Simulation summary

We ran DD-RSH-CAM on Au on the In site in InAlP2 (P-4m2, no. 115) and found that its emission width at 300 K (hole capture at charge -2) is 0.24 eV. We ran LAK on r²SCAN geometries on a Zn atom (bonded to 4 O; 2.49 Å from the defect) at interstitial H (charge +1; as a hydroxyl; nearest metals Zn at 2.3 Å, Zn at 2.4 Å, Zn at 2.5 Å, Zn at 2.5 Å and Zn at 2.8 Å) in amorphous indium-zinc oxide (1:5 In:Zn) (remark: such values missed their lab check; a learned potential made the glass) and found that its quadrupole coupling C_Q of ⁶⁷Zn is 23.2 MHz. When a Sn interstitial in aluminum arsenide (at the energy minimum of the migration path) is calculated with DFT (r2SCAN) (remark: a rival form or path lies close; not checked against measurements), the isotropic principal value of the elastic dipole (positive if it expands the crystal) (charge +2, Fermi level at the valence band top) is 12.6 eV. When a surface O atom (bonded to 5 La; 3.3 Å below the adsorbate-free surface's top heavy atom) beside reacted Cl2 (split into 2 × Cl (on La)) on hydroxylated hexagonal La2O3(0001) surface at a coverage of 10.0 OH nm⁻² (surface concentration Γ = 0.83 nm⁻²) is calculated with r²SCAN on r²SCAN+rVV10 geometries (remark: one of several forms of this termination; the surface is metastable, as it has a lower form; other products may be lower), the Bader charge of O (ground state) is -1.38 e. When an F atom (bonded to Xe) of intact adsorbed XeF2 on monoclinic HfO2(-111) fluorinated to 18.3 F atoms/nm² (surface concentration Γ = 0.76 nm⁻²) is calculated with r²SCAN ΔSCF on r²SCAN+rVV10 geometries (remark: its lab check passed, but had no case like this; the surface is metastable, as it has a lower form; a bond of the surface opens; less sure, as electrons probably drifted into a level that the hole pulls down), the core-level F 1s binding energy (from the vacuum level of the adsorbate-free surface, calibrated to one measured line) is 692.20 eV. We ran r²SCAN+rVV10 on a shorted capacitor of polar (Pca21) Hf0.5Zr0.5O2 (001) on Ti-ended TiN(111) and under Ta-ended TaN(111) (8 cation planes thick, ordered alloy, rock-salt TiN and rock-salt TaN strained to fit the film, abrupt single-domain model, polarization counted from cubic fluorite, polarized away from the top interface) (remark: not checked against measurements; the film became distorted at an interface) and found that its mean out-of-plane polar cation-anion offset in the bulk is 0.29 Å. When an O atom (bonded to 1 Ga and 3 Zn; to 1 Ga and 2 Zn without the defect; 3.16 Å from the defect) at interstitial H (charge -1; as H on metal; nearest metals Zn at 1.6 Å, In at 2.6 Å, Zn at 2.7 Å, Ga at 3.1 Å and Zn at 3.1 Å) in amorphous InGaZnO_x (In/Ga/Zn molar ratio 5/1/6) is calculated with HSE06 on r²SCAN geometries (remark: such values missed their lab check; a learned potential made the glass; usually not the lowest form at this charge; includes a lasting rearrangement of the glass), the quadrupole coupling C_Q of ¹⁷O is 3.09 MHz. We ran hybrid DFT (HSE06) on Rh on the Al site in GaAlSb2 (P-4m2, no. 115) (ordered phase of the alloy) (remark: a lower state may be missing) and found that its emission width at 300 K (hole capture at charge -1) is 0.20 eV. We ran RPBE//rev-vdW-DF2 on the surface reaction SiH3CH3_ad → SiH2CH3_ad + H_ad on Si-terminated Mo3Si(110) in the presence of 17.0 coadsorbed O per nm² (supercell area of 1.35 nm²) (remark: the layer has a lower arrangement that the search missed; the surface itself rearranges; counts from the reactant's rearranged layer; the top may be too high, as its layer is in a higher form than the reactant's; the search may have missed a lower arrangement of the layer; may include a further rebuilding of the surface; it binds differently on the clean surface) and found that its energy of the transition state less that on the clean surface, both relative to the gas is 2.03 eV. When the reaction HCl(g) → HCl(surface, split or whole) on reconstructed (101) surface of α-cristobalite SiO2 with NH2, with 1.2 HCl per nm² adsorbed (1.63 nm² supercell) is calculated with rev-vdW-DF2//r²SCAN+rVV10 (remark: not checked against measurements; the surface is metastable, as it has a lower form), the mean reaction energy (from zero up to this coverage) is -0.86 eV and the mean reaction energy (from 0.6 per nm² up to this coverage) is -1.09 eV. We ran DFT (r2SCAN) on the O interstitial near the SiO2/4H-SiC(11-20) interface (amorphous SiO2 layer, 0.6 Å away from interface 1, bonded to 2 silicon atom(s) when the charge is +2 and 2 when it is -2) (remark: one site in one model; a metastable level in HSE06; its rebonding leaves an atom further out short of a bond; not converged with the cell's size; its depth differs with its charge; the same calculation in HSE06 missed its lab check) and found that its transition level above valence band of 4H-SiC (-1/-2) is 1.67 eV. We ran PBEsol ΔSCF on r²SCAN+rVV10 geometries on a C atom (in C6H6N; bonded to H and 2 C; one of 5 alike) of the adsorbed product of the step OH* + aniline → NHPh* + H2O on hydroxylated β-Ga2O3(010) surface with 5.8 terminal and 5.8 bridging OH groups per nm² (surface concentration Γ = 0.73 nm⁻²) (remark: not checked against measurements; the product may have lower forms) and found that its core-level C 1s binding-energy shift (relative to C bonded to H and 2 C in gaseous aniline, C-C 1.39 to 1.40 Å) is -1.21 eV. We ran r²SCAN molecular dynamics on one impact of a neutral 75 eV Ar atom on rearranged form of bare β-Si3N4(0001) (incident along the normal, aimed at a point 0.1 Å from the highest Si atom, on a line that passes 0.10 Å from Si 0.6 Å below the top and 1.66 Å from N at the top, slab at 0 K) (remark: not checked against measurements; the slab is thin for this impact; one trajectory, not a mean) and found that its kinetic energy of the reflected Ar is 1.77 eV, its share of its energy that the reflected Ar keeps is 2.4 %, its exit angle of the reflected Ar (from the normal) is 25 degrees and its scattering angle of the reflected Ar (from its incident direction) is 155 degrees. We ran DFT (r2SCAN) on an O atom (bonded to 2 In and 2 Ga; 3.32 Å from the defect) at an O vacancy (charge +2; the missing O was bonded to 2 In and 1 Ga; nearest metals Ga at 2.6 Å, In at 2.6 Å, In at 2.8 Å, In at 3.2 Å and In at 3.4 Å) in amorphous indium-gallium oxide (2:1 In:Ga) (remark: such values missed their lab check; a learned potential made the glass; includes a lasting rearrangement of the glass) and found that its quadrupole coupling C_Q of ¹⁷O is -2.18 MHz and its field-gradient asymmetry η is 0.44. We ran r²SCAN+rVV10 on rev-vdW-DF2 geometries on an ordered monolayer of the phosphonic acid C10H6F17O3P (R-PO(OH)2 → RPO3H* + ½ H2, R = 1H,1H,2H,2H-perfluorodecyl) on Ta-terminated (0001) face of θ-TaN (remark: not checked against measurements; the uncoated surface has a lower, rebuilt form; a small difference, which magnifies errors; at one density or more, a packing that reacted further is lower, so the layer may not last) and found that its reaction energy per added molecule (on going from 2.69 to 3.36 per nm², negative if favourable) is -3.3 eV. We ran LDA on r²SCAN+rVV10 geometries on a shorted capacitor of polar (Pca21) Hf0.5Zr0.5O2 (001) between Al(111) electrodes (8 cation planes thick, ordered alloy, fcc Al strained to fit the film, abrupt single-domain model, polarization counted from cubic fluorite) (remark: not checked against measurements; the electrode is strained by up to 6.9%) and found that its out-of-plane electric field in the film (negative if it opposes the polarization) is 1.2 MV/cm. We ran DFT (r2SCAN) on a Zn atom (bonded to 4 O; 3.35 Å from the defect) at interstitial H (charge +1; as a hydroxyl; nearest metals In at 2.7 Å, In at 2.8 Å, Zn at 2.9 Å, Zn at 2.9 Å and Ga at 3.1 Å) in amorphous In-Ga-Zn oxide (In:Ga:Zn = 1:1:2) (remark: such values missed their lab check; a learned potential made the glass) and found that its quadrupole coupling C_Q of ⁶⁷Zn is -17.9 MHz and its field-gradient asymmetry η is 0.68. We ran DD-r²SCAN on Li on the Zn site paired with a F interstitial in IGZO (P2/m, no. 10) (ordered cation arrangement, net magnetization 4 μB (q = +2), 3 μB (q = +1)) (remark: the same atoms are lower as another defect; such values missed their lab check) and found that its effective phonon energy (charge +2, along the +2/+1 configuration coordinate) is 24 meV, its relaxation energy (charge +1, from the geometry of charge +2) is 1.49 eV, its Huang Rhys factor (charge +1, from the geometry of charge +2) is 44, its effective phonon energy (charge +1, along the +2/+1 configuration coordinate) is 30 meV and its emission width at 0 K (electron capture at charge +2) is 0.53 eV. When a Si atom (bonded to 4 O at 1.60 to 1.65 Å; 3.5 Å from the defect's centre; 4.3 Å into the amorphous SiO2 from the other interface) at interstitial H (charge +1; 6.7 Å into the amorphous SiO2 from the interface) in a stack of monoclinic HfO2(001) on amorphous SiO2 is calculated with HSE06 ΔSCF (remark: atoms' shifts narrowly missed their lab check; one small model of the interface; the frozen core made Si's shifts 12% too large in test molecules), the core-level Si 2p binding-energy shift (relative to the mean line inside the amorphous SiO2 without the defect) is 0.80 eV. When an O vacancy near the interface of amorphous Al2O3 on ZnO(11-20) (2.1 Å into the amorphous Al2O3 from interface 1, total charge +2, reaction: H in the O vacancy + H on a nearby anion → the vacancy + H2) is calculated with HISS + transition-state theory with a kT/h prefactor (remark: one path at one site in one model; only one step of a longer route, starting from an intermediate; not checked against measurements), the log10 of the zero-point-corrected reverse rate per second (at 125 °C) is 7.4 and the log10 of the zero-point-corrected reverse rate per second (at 400 °C) is 9.9. We ran DFT (PBEsol) on polar orthorhombic (Pca21) ZrO2 with Be on 3.12% of the cation sites and compensating vacancies on 1.56% of the O sites ((001) film at +2% biaxial strain, one quasi-random Zr31BeO63 cell, uniform polarization reversal with oxygen crossing the cation planes, through Pbcm) (remark: the same calculation in r2SCAN+rVV10 missed its lab check; real films switch at far lower fields) and found that its intrinsic coercive field from the path's steepest slope (forward) is 21.2 MV/cm and its intrinsic coercive field from the path's steepest slope (backward) is 12.6 MV/cm. We ran hybrid DFT (HSE06) on an As dangling bond (backed by one Al, one Ga and one In) with added Cl near the interface of Al2O3 on As-terminated In0.5Ga0.5As(001) (1.1 Å into the In0.5Ga0.5As from interface 1, the upper As-terminated (001) face of In0.5Ga0.5As against Al2O3) (remark: one site in one model; the site was built around H, so may be tight; a lower structure may be missing; the passivant doesn't stay bonded at the defect; the defect moves or rebonds away from this site; not checked against measurements) and found that its passivation reaction energy (negative if exothermic) exchanging atoms with Cl2 molecules (Fermi level at mid-gap of In0.5Ga0.5As) is -1.92 eV and its passivation reaction energy (negative if exothermic) from HCl, releasing 1/2 H2 (Fermi level at mid-gap of In0.5Ga0.5As) is -0.94 eV. We ran RPBE-D3//r²SCAN+rVV10 on C2H6 on C-type (bixbyite) Y2O3(111) after fluorination to 3.1 bridging F per square nanometre (molecularly adsorbed at 0.52 per nm²) (remark: not checked against measurements) and found that its adsorption energy (negative if bound) is -0.43 eV. When a C atom (in C7H9Ru; bonded to 3 H and C) of the adsorbed product of the step Ru(EtCp)2 → Ru(EtCp)* + EtCp* on Ir(111) slab with a p(2×2) array of O adatoms in threefold fcc positions (¼ monolayer) (surface concentration Γ = 0.98 nm⁻²) is calculated with r²SCAN ΔSCF on r²SCAN+rVV10 geometries (remark: its lab check passed, but had no case like this; the product may have lower forms), the core-level C 1s binding energy (from the Fermi level, calibrated to one measured line) is 284.68 eV. When an O atom (bonded to 4 Al at 1.88 to 2.17 Å; 2.4 Å from the defect's centre; 3.2 Å into the amorphous Al2O3 from the interface at the N face (000-1) of Al0.25Ga0.75N) at an O vacancy (charge 0; 1.7 Å into the amorphous Al2O3 from the interface at the N face (000-1) of Al0.25Ga0.75N) in a stack of Al0.25Ga0.75N(0001) with an overlayer of Al2O3 is calculated with HSE06 ΔSCF (remark: atoms' shifts narrowly missed their lab check; one small model of the interface; the glass has partly ordered; atoms move off their sites; a bond of the stack has broken), the core-level O 1s binding-energy shift (relative to the same atom without the defect) is 0.73 eV. We ran HSEsol on Zn on the In site paired with Zr on the In site in c-indium(III) oxide (ground-state structure at each charge state q) (remark: not checked against measurements) and found that its lowest principal value of the elastic dipole (positive if it expands the crystal) (charge 0) is -6.1 eV, its middle principal value of the elastic dipole (positive if it expands the crystal) (charge 0) is -4.9 eV and its highest principal value of the elastic dipole (positive if it expands the crystal) (charge 0) is -4.7 eV. We ran r²SCAN+rVV10 on rescaled r²SCAN geometries on the V_Nb–Cl complex in diniobium nitride (P-31m, no. 162) (Cl adjacent to 5 Nb and 4 N) (remark: not checked against measurements; the lowest interstitial has a host atom off its site, which may take a high barrier to reach; in the undisturbed crystal it would dissolve less, bind to vacancies more strongly and perhaps move faster) and found that its binding energy of interstitial Cl to the vacancy (positive if they attract, without zero-point energy) is 3.88 eV and its binding energy of interstitial Cl to the vacancy (positive if they attract, with zero-point energy from r2SCAN) is 3.90 eV. When a substitutional C atom paired with a substitutional P atom in germanium (at the measured lattice, charge -1, C3v symmetry, local vibrational mode: the highest of 2, 2-fold degenerate) is calculated with DFT (r2SCAN), the isotope shift of the harmonic wavenumber (¹³C in place of ¹²C at the defect's C) is -24.8 cm-1. When an O atom (bonded to 2 Ga and 1 Zn; 2.76 Å from the defect) (the higher in coupling of 2 such) at an O vacancy holding one H (charge -1; as H on metal; the missing O was bonded to 2 Ga and 1 Zn; nearest metals Zn at 1.8 Å, Ga at 1.8 Å, Ga at 2.4 Å, Ga at 3.0 Å and Ga at 3.2 Å) in amorphous gallium-zinc oxide (2:1 Ga:Zn) is calculated with LAK on r²SCAN geometries (remark: such values missed their lab check; a learned potential made the glass; it may ionize in a larger cell; metals trap two of the electrons), the quadrupole coupling C_Q of ¹⁷O is 4.95 MHz. We ran r²SCAN + harmonic transition-state theory on a Si dangling bond (backed by three O) near the interface of SiO2 on Si0.75Ge0.25(001) strained to Si (3.6 Å into the amorphous SiO2 from interface 2, total charge 0, reaction: Si• + H2O → Si-OH + H) (remark: one path at one site in one model; the bonds that change differ from those named; the released atom ends up bonded, not free; more than one step, with one saddle converged; only H's modes are counted; no tunnelling; not checked against measurements) and found that its kinetic isotope effect on the reverse rate, hydrogen over deuterium (at 125 °C) is 4.0 and its kinetic isotope effect on the reverse rate, hydrogen over deuterium (at 400 °C) is 2.2. We ran rev-vdW-DF2 on HCl adsorbed on C-precovered (9.3 nm⁻²) Al-terminated Al3Ta(110) (supercell area of 1.4 nm²) (remark: the surface itself rearranges; an adsorbed state may be short-lived; the layer has a lower arrangement that the search missed; the search may have missed a lower arrangement of the layer; may include a further rebuilding of the surface) and found that its work function change on adsorption is 0.23 eV and its highest harmonic wavenumber of the adsorbate is 1955 cm-1. We ran hybrid DFT (HSE06) on Ca on the Zr site paired with a vacancy on the O sublattice in monoclinic zirconium dioxide (P2_1/c, no. 14) (ground-state structure at each charge state q) (remark: the supercell may bias an open shell's anisotropy; not checked against measurements) and found that its transition level above the valence band top at a hydrostatic volume change of -1.5% (-1/-2) is 4.905 eV, its transition level above the valence band top at a hydrostatic volume change of +1.5% (-1/-2) is 4.865 eV, its transition level above the valence band top at -2% biaxial strain in the (001) plane (-1/-2) is 5.017 eV, its transition level above the valence band top at +2% biaxial strain in the (001) plane (-1/-2) is 4.789 eV, its transition level above the valence band top at -1% strain under uniaxial stress along [100] (-1/-2) is 4.906 eV and its transition level above the valence band top at +1% strain under uniaxial stress along [100] (-1/-2) is 4.851 eV.